DFT results

Compound & Method & Remark & Result \\
\hline
GeO2, doped with 10^15 cm⁻³ Al, grown at 950 °C with anion share 1 and 10^0 bar of hydrogen, annealed at 950 °C & HSE (33% exact exchange) defect energies in mass-action equations & hydrogen from H2 or its compound with the anion, whichever gives it the lower chemical potential & Fermi level at room temperature 0.510 eV; dopant supersaturation -1.63 eV \\
750 °C-grown cubic GaN (anion share 0.7) Mg-doped to 10^16 cm⁻³ & r2SCAN & - & Fermi level at room temperature 0.239 eV; acceptor energy level 0.127 eV \\
ZnO co-doped with 10^16.65 cm⁻³ Li and 10^16 cm⁻³ Bi and grown at 1300 °C with an anion share of 1 & r2SCAN & - & Fermi level at room temperature 0.200 eV; acceptor energy level 0.234 eV; log10 of the number of compensating elementary charges per cm³ 16; decimal logarithm of the solubility in atoms per cubic centimetre 21.14; dopant supersaturation -0.123 eV \\